Computed values

Q: What does PET-MAD-S 1.6+D3(BJ) (machine-learned potential) give for ordered Ga0.5Al0.5Se0.875S0.125 (P3m1) (under biaxial strain of +1.5% in the (0001) plane)?
A: The volume is 24.7 Å³ per atom.

Task: estimate the PBEsol result for NbTaInC (P-3m1) (on the lattice of NbVInC).
Answer: density of states within about 0.2 eV of the Fermi level 0.383 states/eV per atom, shear modulus (Hill average) 133.6 GPa, Young's modulus (Hill average) 341.2 GPa, elastic constant C11 405.8 GPa, elastic constant C12 141.6 GPa and elastic constant C13 199.6 GPa

Q: What does PET-OMAD-S (machine-learned potential) give for Y4AlP5 (I4/m)?
A: The lowest optical phonon at the zone centre (negative if imaginary) is -99.48 cm⁻¹.

Task: estimate the PBEsol result for Mn6Fe3Co2Ni (Cc).
Answer: calculated band gap 0.00 eV

Task: estimate the rMS-RPBEl result for PtPd2Au (P4/mmm) (under biaxial strain of +1% in the (001) plane).
Answer: density of states within about 0.2 eV of the Fermi level 1.423 states/eV per atom, mean Fermi velocity 2.807 10⁵ m/s and mean in-plane stress, positive in tension 1.222 GPa

Task: estimate the TM result for ZrNiAgSi2 (I-4m2).
Answer: volume 15.0 Å³ per atom

Task: estimate the PBEsol result for In6AlAs6P (R3m) (under biaxial strain of -1% in the (0001) plane).
Answer: energy relative to the unstrained cell 2.123 meV/atom and mean in-plane stress, positive in tension -1.262 GPa

Q: What does r2SCAN give for Ca3SnGe5P6 (Cm)?
A: The density of states within about 0.4 eV of the Fermi level is 0.095 states/eV per atom.